Simulation summary

When AlB2N3 (P-4m2) (+1.5% biaxial strain in the (001) plane) is calculated with r2SCAN+D3(BJ), the energy relative to the unstrained cell is 6.104 meV/atom and the mean in-plane stress, positive in tension is 9.356 GPa. When tetragonal Cu₂HgPbS₄ (I4̄2m, No. 121) (under biaxial strain of -1% in the (001) plane) is calculated with hybrid DFT (HSE06), the energy relative to the unstrained cell is 1.046 meV/atom and the mean in-plane stress, positive in tension is -0.723 GPa. We ran PET-MAD-S 1.6 (machine-learned potential) on tetragonal ordered Ga₀.₂Al₀.₈P (I4̄, No. 82) ((110) in-plane biaxial strain of +1%, no out-of-plane cell relaxation) and found that its energy relative to the unstrained cell is 2.321 meV/atom and its mean in-plane stress, positive in tension is 1.804 GPa. When monoclinic BiSb₃O₈ (C2, No. 5) (under biaxial strain of +2% in the (001) plane) is calculated with DFT (r2SCAN), the energy relative to the unstrained cell is 7.611 meV/atom and the mean in-plane stress, positive in tension is 4.584 GPa. When monoclinic In₂GaAlAs₃P (Cm, No. 8) (under biaxial strain of -1% in the (001) plane) is calculated with r2SCAN+SOC, the energy relative to the unstrained cell is 1.908 meV/atom and the mean in-plane stress, positive in tension is -1.244 GPa. We ran MEAM (force field) on NiCu2 (I4/mmm) (-0.8% uniaxial strain along [110]) and found that its energy relative to the unstrained cell is 0.220 meV/atom and its uniaxial stress, positive in tension is -0.757 GPa. When α-quartz GeO₂ (P3₁21, No. 152) ((0001) in-plane biaxial strain of +3%, no out-of-plane cell relaxation) is calculated with DFT (r2SCAN), the energy relative to the unstrained cell is 6.258 meV/atom and the mean in-plane stress, positive in tension is 2.327 GPa. We ran DFT (PBEsol) on monoclinic Rb₂HfBr₄I₂ (C2/m, No. 12) (uniaxially strained by +2.4% along [010], zero transverse strain) and found that its energy relative to the unstrained cell is 1.128 meV/atom and its uniaxial stress, positive in tension is 0.388 GPa. We ran PET-MAD-S 1.6 (machine-learned potential) on KBrCl2 (R-3m) (+3% shear strain between [1-100] and [0001]) and found that its energy relative to the unstrained cell is 0.128 meV/atom and its shear stress is -0.001 GPa. We ran PET-OMAD-S (machine-learned potential) on wurtzite CdS (P6₃mc, No. 186) (ε_[11̄00] = -0.75%, uniaxial) and found that its energy relative to the unstrained cell is 0.205 meV/atom and its uniaxial stress, positive in tension is -0.350 GPa. When cubic LiCaCoH₆ (F4̄3m, No. 216) (under biaxial strain of -1% in the (110) plane) is calculated with DFT (PBEsol), the energy relative to the unstrained cell is 0.529 meV/atom and the mean in-plane stress, positive in tension is -1.034 GPa. When beta-MoSi2 (P6222) (+5.4% shear strain between [1-100] and [0001]) is calculated with DFT-LDA, the energy relative to the unstrained cell is 18.20 meV/atom and the shear stress is 8.273 GPa.